We ran r2SCAN with HSE06 band edges on ScSi deposited on Si(110), with Se segregation (remark: this method failed its lab check) and found that its electron barrier is 0.35 eV and its hole barrier is 0.77 eV.
We ran r2SCAN+rVV10 on a ScSi(111)/In4Sn3O12(01-1) stack and found that its shortest distance across is 1.75 Å and its interface dipole is -0.42 eV.
We ran r²SCAN on HfPt3 deposited on 6H-SiC(0001) and found that its interface energy is 1.58 J/m².
When CoSi2 deposited on ZnO(0001) is calculated with r2SCAN with HSE06 band edges (remark: this method failed its lab check), the electron barrier is -0.90 eV and the hole barrier is 3.40 eV.
We ran r²SCAN on TiP on ZnO(000-1) and found that its interface energy is -0.96 J/m².
When GaAsP (P fraction 0.0625)/In0.25Ga0.75As0.4375P0.5625 grown on GaAs(001) is calculated with HSE06 + spin-orbit coupling, the electron barrier from the first layer into the second is 0.046 eV, the hole barrier from the first layer into the second is 0.198 eV, the calculated first layer's gap is 1.354 eV and the calculated second layer's gap is 1.598 eV.
We ran r2SCAN with HSE06 band edges on VPd3 deposited on GaN(000-1) (remark: this method failed its lab check) and found that its electron barrier is 1.49 eV and its hole barrier is 1.66 eV.
When a CaIn gate electrode on amorphous ZrO2 is calculated with r²SCAN (remark: a learned potential made the glass), the work function of the parted electrode is 2.802 eV and the unrelaxed work of separation is 2.680 J/m².